Simulation summary

Calculations on the (112) intermetallic NdRhIn5 surface [#123] with learned potential, on a structure that it relaxed and DFT didn't yield a H adsorption energy from a machine-learned potential (geometry optimized with that potential, not DFT) of -0.34 eV, an E_ads of CH3 (MLIP energy and geometry, no DFT relaxation) of 0.76 eV and an E_ads(H) − E_ads(CH3) (ML potential energies and geometry, not DFT-relaxed) of -1.10 eV.
Calculations on the (0001) CaCu5-type Cu5La surface with learned potential, on a structure that it relaxed and DFT didn't yield a H adsorption energy from a machine-learned potential (geometry optimized with that potential, not DFT) of -0.59 eV, an E_ads of CH3 (MLIP energy and geometry, no DFT relaxation) of 0.51 eV and an E_ads(H) − E_ads(CH3) (ML potential energies and geometry, not DFT-relaxed) of -1.10 eV.
With learned potential, on a structure that it relaxed and DFT didn't, we obtain for the (001) surface plane of calcium cobalt silicide CaCoSi [#129] a H adsorption energy from a machine-learned potential (geometry optimized with that potential, not DFT) of -0.13 eV, a N adsorption energy from a machine-learned potential (geometry optimized with that potential, not DFT) of -0.90 eV and an E_ads(H) − E_ads(N) from an MLIP (MLIP-relaxed structure, no DFT relaxation) of 0.76 eV.
Calculations on the (0001) surface plane of nickel zinc antimonide Ni4ZnSb2 [#160] with learned potential, on a structure that it relaxed and DFT didn't yield a H adsorption energy from a machine-learned potential (geometry optimized with that potential, not DFT) of 0.37 eV.
Calculations on the (210) surface of ZrGe [Pnma] with learned potential, on a structure that it relaxed and DFT didn't yield a H adsorption energy from a machine-learned potential (geometry optimized with that potential, not DFT) of -0.12 eV, a N adsorption energy from a machine-learned potential (geometry optimized with that potential, not DFT) of -0.51 eV and an E_ads(H) − E_ads(N) from an MLIP (MLIP-relaxed structure, no DFT relaxation) of 0.39 eV.
With learned potential, on a structure that it relaxed and DFT didn't, we obtain for the (210) surface of TaFeP [Pnma] a H adsorption energy from a machine-learned potential (geometry optimized with that potential, not DFT) of -0.90 eV, a N adsorption energy from a machine-learned potential (geometry optimized with that potential, not DFT) of -0.81 eV and an E_ads(H) − E_ads(N) from an MLIP (MLIP-relaxed structure, no DFT relaxation) of -0.09 eV.
Calculations on the (112) surface plane of lanthanum copper arsenide LaCuAs2 [#12] with learned potential, on a structure that it relaxed and DFT didn't yield a H adsorption energy from a machine-learned potential (geometry optimized with that potential, not DFT) of -0.08 eV, an E_ads of CH3 (MLIP energy and geometry, no DFT relaxation) of 0.50 eV and an E_ads(H) − E_ads(CH3) (ML potential energies and geometry, not DFT-relaxed) of -0.58 eV.
Calculations on the (103) surface plane of erbium nickel silicide ErNi2Si2 [#139] with learned potential, on a structure that it relaxed and DFT didn't yield a H adsorption energy from a machine-learned potential (geometry optimized with that potential, not DFT) of -0.41 eV, a N adsorption energy from a machine-learned potential (geometry optimized with that potential, not DFT) of -1.11 eV and an E_ads(H) − E_ads(N) from an MLIP (MLIP-relaxed structure, no DFT relaxation) of 0.70 eV.
Calculations on the (112) intermetallic TiNbIr6 surface [#123] with learned potential, on a structure that it relaxed and DFT didn't yield a H adsorption energy from a machine-learned potential (geometry optimized with that potential, not DFT) of -0.80 eV, an E_ads of OH (MLIP energy and geometry, no DFT relaxation) of -0.69 eV and an E_ads(H) − E_ads(OH) (ML potential energies and geometry, not DFT-relaxed) of -0.11 eV.
Calculations on the (110) surface plane of iron nitride FeN [#216] with learned potential, on a structure that it relaxed and DFT didn't yield a H adsorption energy from a machine-learned potential (geometry optimized with that potential, not DFT) of -0.88 eV, an O adsorption energy from a machine-learned potential (geometry optimized with that potential, not DFT) of 1.16 eV and an E_ads(H) − E_ads(O) from an MLIP (MLIP-relaxed structure, no DFT relaxation) of -2.04 eV.
With learned potential, on a structure that it relaxed and DFT didn't, we obtain for the (001) surface plane of yttrium ruthenium phosphide YRu2P2 [#139] a H adsorption energy from a machine-learned potential (geometry optimized with that potential, not DFT) of -0.47 eV, an E_ads of CH3 (MLIP energy and geometry, no DFT relaxation) of 0.17 eV and an E_ads(H) − E_ads(CH3) (ML potential energies and geometry, not DFT-relaxed) of -0.65 eV.
With learned potential, on a structure that it relaxed and DFT didn't, we obtain for the (112) surface plane of thulium copper antimonide TmCuSb2 [#129] a H adsorption energy from a machine-learned potential (geometry optimized with that potential, not DFT) of -0.20 eV, an E_ads of CH3 (MLIP energy and geometry, no DFT relaxation) of 0.69 eV and an E_ads(H) − E_ads(CH3) (ML potential energies and geometry, not DFT-relaxed) of -0.89 eV.